compound & symmetry & system & method & remark & formation energy [eV] \\
\hline
α-K3NiO2 & - & neutral Ni interstitial, 24-atom cell, from the pure elements & DFT (r2SCAN) & - & 1.77 \\
1T-PtSe2 & P-3m1 & neutral Pt interstitial, 27-atom cell, Se-rich & SevenNet-l3i5 (machine-learned potential) & doubtful: it includes the strain energy of another functional's geometry & 2.43 \\
HfZr2Cu & P4/mmm & neutral Zr interstitial, 32-atom cell, from the pure elements & DFT (LDA) & doubtful: it includes the strain energy of another functional's geometry & 2.10 \\
Sn2GeSi2 & P1 & neutral Si vacancy (site 3 of 4), 30-atom cell, from the pure elements & hybrid DFT (HSE06) & doubtful: it includes the strain energy of another functional's geometry & 3.10 \\